{"formula": "C40 CrSi2", "sg": "P6222", "case": "Zn substituting for Si, 1 in 18", "xc": "DFT (LDA)", "remark": "doubtful: it includes the strain energy of another functional's geometry", "energy of substitution [eV]": 0.96}
{"formula": "Pd2Bi", "sg": "No. 189", "case": "Ni_Pd (13-fold site), 1 in 18", "xc": "r²SCAN+rVV10", "remark": "doubtful: it includes the strain energy of another functional's geometry", "energy of substitution [eV]": 1.11}
{"formula": "Hf2ZrSeTe5", "sg": "No. 156", "case": "Nb_Hf (next to 6 Te), 1 in 8", "xc": "PET-OMAD-S (machine-learned potential)", "remark": "doubtful: it includes the strain energy of another functional's geometry", "energy of substitution [eV]": 1.36}
{"formula": "CaNi2Ga", "sg": "No. 12", "case": "Ti_Ca (20-fold site), 1 in 9", "xc": "DFT (LDA)", "remark": "doubtful: it includes the strain energy of another functional's geometry", "energy of substitution [eV]": 1.25}
{"formula": "titanite-type CaGe2O5", "sg": "C2/c", "case": "Ir substituting for Ca, 1 in 4", "xc": "DFT (r2SCAN)", "energy of substitution [eV]": 9.09}
{"formula": "W3MoSe7Te", "sg": "Pm", "case": "Sb substituting for Se (site 5 of 7), 1 in 28", "xc": "SG4", "remark": "doubtful: it includes the strain energy of another functional's geometry", "energy of substitution [eV]": 2.17}
{"formula": "LaScC", "sg": "Pmmn", "case": "Sr substituting for La, 1 in 12", "xc": "DFT (PBEsol)", "energy of substitution [eV]": 0.50}
{"formula": "In3Ga3AlSb7", "sg": "Cm", "case": "Cd substituting for In (site 2 of 3), 1 in 9", "xc": "hybrid DFT (HSE06)", "energy of substitution [eV]": 0.72}
{"formula": "ε-GaSe", "case": "B_Se (site 1 of 2), 1 in 16", "xc": "HSE06+D3(BJ)", "remark": "doubtful: it includes the strain energy of another functional's geometry", "energy of substitution [eV]": 4.68}
{"formula": "LaCuHf2N4", "sg": "No. 63", "case": "P_N (next to 4 Hf), 1 in 16", "xc": "SevenNet-0+D3(BJ) (machine-learned potential)", "energy of substitution [eV]": 2.06}
{"formula": "CaTi2O4", "sg": "No. 63", "case": "Sn_Ti, 1 in 12", "xc": "DFT (LDA)", "remark": "doubtful: it includes the strain energy of another functional's geometry", "energy of substitution [eV]": 6.03}
{"formula": "MgC2", "sg": "P42/mnm", "case": "Bi substituting for Mg, 1 in 16", "xc": "hybrid DFT (HSE06)", "remark": "doubtful: it includes the strain energy of another functional's geometry", "energy of substitution [eV]": 5.40}
{"formula": "Ti2CSi MAX phase", "case": "Sn_Si, 1 in 8", "xc": "MACE-MPA-0 (machine-learned potential)", "energy of substitution [eV]": 0.56}
{"formula": "BaHfS3", "sg": "Cmmm", "case": "Bi substituting for Hf, 1 in 6", "xc": "DFT (PBEsol)", "energy of substitution [eV]": 5.10}
{"formula": "MgFe2", "sg": "No. 227", "case": "Cu_Mg, 1 in 8", "xc": "SevenNet-l3i5 (machine-learned potential)", "energy of substitution [eV]": 0.17}
{"formula": "LaPd4Ga", "sg": "No. 65", "case": "Pb_Ga, 1 in 6", "xc": "optB88-vdW", "remark": "doubtful: it includes the strain energy of another functional's geometry", "energy of substitution [eV]": 1.75}